Calculated properties

[rev-vdW-DF2] SiBrCl2 adsorbed on Si/Ti-terminated C54-TiSi2(131) (axes a < b < c): net Bader charge on the adsorbate = -0.80 e, work function change on adsorption (one adsorbate per 1.11 nm²) = 0.50 eV, highest harmonic wavenumber of the adsorbate = 494 cm-1
[r2SCAN + spin-orbit coupling] LiSr2Ge3 (Fddd), r2SCAN structure, axes a < b < c (remark: its Fermi surface is small, so slight doping could change this greatly): ballistic conductance per area (across the (111) plane) = 0.0426 ×10¹⁵ S/m²
[r2SCAN+rVV10] polar orthorhombic (Pca21) HfO2 with Ce on 6.25% of the cation sites, (111) film at -2% biaxial strain, one quasi-random Hf30Ce2O64 cell: mean Born effective charge of Ce = 5.50 e, mean Born effective charge of Hf = 5.24 e, mean Born effective charge of O = -2.63 e
[HSE06+D3(BJ)//r2SCAN+rVV10] In_4 cluster on Si(111):H with each top-layer Si atom bonded to one H, lowest form found, unreacted with the surface (remark: the same calculation in r2SCAN+rVV10 missed its lab check; a larger cell may hold a lower, longer shape; rests on an intact structure that is metastable against reacting with the surface; the program warned about an electronic state): binding energy per atom against isolated adatoms (positive if bound) = 0.58 eV
[one-shot HSE06 on r2SCAN+rVV10 orbitals and geometries] a free-standing (111) film of 5 cation layers cut from monoclinic (P21/c) HfO2, with 3 HCl taken up on each face per 49 Å² cell (remark: not checked against measurements): surface energy (mean of both faces, relative to the crystal and free HCl at 0 K) = 0.17 J/m2, energy relative to the bulk monoclinic (P21/c) phase and free HCl at 0 K = 52.9 meV per cation, energy change from the bare film (per HCl taken up, negative if favorable) = -1.189 eV
[ωB97M-V/SMD//B3LYP-D4] the first transition state in the aqueous cleavage of the P-O bond of PO(OH)2-OSi(OH)3 (a cluster model of phosphosilicate glass) by HF with H3O⁺, 3 further explicit waters, etchant at 1 mol/L, its parts already together, associative path; at this point: P-F forms and H transfer: P-O Wiberg bond order (bond to the leaving group) = 0.79, intrinsic atomic orbital charge on the central P = 2.28 e, intrinsic atomic orbital charge on the leaving O = -0.95 e, P-F Wiberg bond order (forming bond) = 0.28
[scalar-relativistic CCSD(T)] an isolated pair of neutral Be and Ca atoms, lowest electronic state found, relative to the separate atoms (remark: not checked against measurements): interaction energy (0.3 Å apart) = 855.9 eV, interaction energy (0.35 Å apart) = 595.9 eV, interaction energy (0.4 Å apart) = 428.8 eV, interaction energy (0.45 Å apart) = 318.9 eV, interaction energy (0.5 Å apart) = 245.0 eV, interaction energy (0.6 Å apart) = 155.4 eV
[rev-vdW-DF2] clean Si0.5Ge0.5(001)-2×1, band of the Si-H stretch of SiH bonded to two Ge and Si (one mode per cell) at the reacting site after the step SiH2Cl2(g) → SiHCl2* + H* (at the two atoms of one dimer (bare Si and bare Si)), 2.5 nm² cell (remark: not checked against measurements; the product may have lower forms): infrared intensity (per cell, field normal to the surface) = 10 km/mol
[PBEsol] Ba-doped SrTiO3 perovskite (1 Ba replacing Sr per 8 f.u.), stress-free, space group R3, pseudocubic axes a ≤ b ≤ c (remark: the same calculation in r2SCAN+rVV10 missed its lab check; functionals disagree on how polar it is; the cell is polar, so this may be a frozen ferroelectric's response; its symmetry isn't settled; omits the quantum motion that keeps real SrTiO3 non-polar): soft-mode frequency along a = 28 cm-1, soft-mode frequency along b = 28 cm-1, soft-mode frequency along c = 28 cm-1, soft-mode share of the ionic permittivity along a = 0.15, soft-mode share of the ionic permittivity along b = 0.15, soft-mode share of the ionic permittivity along c = 0.15
[PBEsol on rescaled r2SCAN geometries] Ir (Fm-3m), S–vacancy complex, S next to 8 Ir, including the vacancy's formation, S taken from S2 gas (remark: not checked against measurements): solution energy (without zero-point energy) = 1.42 eV, solution energy (with zero-point energy from r2SCAN) = 1.45 eV
[PBE0-D3(BJ)//ωB97X-D3(BJ)] gaseous WO2, name: tungsten dioxide (remark: not checked against measurements): vertical ionization energy = 8.78 eV, adiabatic ionization energy = 8.71 eV, vertical electron affinity = 1.93 eV, adiabatic electron affinity = 2.09 eV, anion vertical detachment energy = 2.31 eV
[scalar-relativistic r2SCAN] helium–barium neutral-atom pair in isolation, lowest electronic state found, positive if the Ba end is positive: dipole moment (0.1 Å apart) = 1.53 D, dipole moment (0.125 Å apart) = 1.58 D, dipole moment (0.15 Å apart) = 1.50 D, dipole moment (0.2 Å apart) = 0.24 D, dipole moment (0.25 Å apart) = 0.35 D, dipole moment (0.3 Å apart) = 0.56 D